- otherwise hydrogen-terminated Si(001) 2x1 surface, reaction SiHCl3(g) → SiHCl2* + Cl* (dissociative adsorption; SiHCl2 goes to the Ge atom and Cl to the Si atom) at the two atoms of one dimer (bare Si and bare Ge), cell cross-section 2.36 nm² parallel to the surface: r2SCAN+rVV10 Si-Ge distance at the transition state (a bond that the reaction forms) 3.01 Å, Cl-Si distance at the transition state (a bond that the reaction forms) 2.38 Å, Si-Cl distance at the transition state (a bond that the reaction breaks) 2.18 Å, lower bound on the transition state's imaginary frequency 85 cm-1